DFT results

Ir2CoAl3 in P4/mmm | r2SCAN-L | magnetic moment per atom: 0.07 μB per atom
Fe$_{2}$PtMn$_{3}$Ni$_{2}$ in R3m, No. 160, fixed Fe$_{2}$CoMn$_{3}$Ni$_{2}$ cell | r²SCAN | magnetic moment per atom: 2.26 μB per atom
MnPt$_{3}$Ni$_{12}$ in P4/mmm, No. 123 | GGA-PBEsol | magnetic moment per atom: 0.73 μB per atom
WNi$_{4}$Al in F-43m, No. 216, fixed WMn$_{4}$Al cell | r²SCAN (remark: doubtful) | magnetic moment per atom: 0.21 μB per atom
ScFeSb in P6$_{3}$mc, No. 186, FM state | DFT-LDA | magnetic moment per atom: 0.43 μB per atom
C14H8Fe2N6O4S4 in P-1, at 8 GPa | r2SCAN+SOC | magnetic moment per atom: 0.05 μB per atom
Ni$_{3}$Cu in I4/mmm, No. 139 | HSE12s (remark: doubtful: the run may have ended in a false, metastable or unconverged electronic or spin state) | magnetic moment per atom: 0.60 μB per atom
V$_{2}$Cr$_{2}$Al$_{5}$ in Immm, No. 71, (001) plane strained biaxially by +2% | r²SCAN | magnetic moment per atom: 0.16 μB per atom
TiMnFePt in Pmmm, -2.4% uniaxial strain along [001] | MVS (remark: doubtful) | magnetic moment per atom: 1.21 μB per atom
EuNiSi3 in I4mm, on the lattice of EuNiGe3 | r²SCAN | magnetic moment per atom: 1.34 μB per atom
SmCoGa in P4/nmm, No. 129 | PBEsol+SOC | magnetic moment per atom: 1.97 μB per atom
CoAu$_{3}$ in I4/mmm, No. 139 | HISS (remark: not the ground state) | magnetic moment per atom: 0.65 μB per atom
MnAl2Ga in P63/mmc, spins up-up-down-down | MGGAC | magnetic moment per atom: 0.00 μB per atom
Co$_{4}$PtPd$_{3}$ in R3m, No. 160 | r²SCAN | magnetic moment per atom: 1.11 μB per atom
Fe$_{6}$GaSi in R-3m, No. 166 | GGA-PBEsol | magnetic moment per atom: 1.34 μB per atom
HfZr$_{2}$CrN$_{4}$ in C2, No. 5 | HSE | magnetic moment per atom: 0.36 μB per atom
Ni$_{2}$CoCuIn$_{2}$ in P3m1, No. 156, (0001) plane strained biaxially by -3% | TM | magnetic moment per atom: 0.19 μB per atom
Cs$_{2}$InCrI$_{6}$ in Fm-3m, No. 225 | r2SCAN50 (remark: not the ground state) | magnetic moment per atom: 0.30 μB per atom
MnNi2InN in P4/mmm | MS-B86bl | magnetic moment per atom: 0.60 μB per atom
LiNi$_{5}$ in P-62m, No. 189 | MS-PBEl | magnetic moment per atom: 0.53 μB per atom
HfZr$_{3}$Co$_{4}$Pd$_{4}$In$_{4}$ in P-43m, No. 215, fixed HfZr$_{3}$Co$_{4}$Ni$_{4}$In$_{4}$ cell | r²SCAN | magnetic moment per atom: 0.44 μB per atom
MgMn2GeO6 in R3, on the lattice of MgMn2SnO6 | r²SCAN | magnetic moment per atom: 0.80 μB per atom
MgMn$_{4}$S$_{3}$Se$_{2}$ in R3m, No. 160 | DFT-LDA (remark: not the ground state) | magnetic moment per atom: 1.98 μB per atom
Sc$_{2}$CrPt$_{9}$ in P4/mmm, No. 123 | AM05 | magnetic moment per atom: 0.20 μB per atom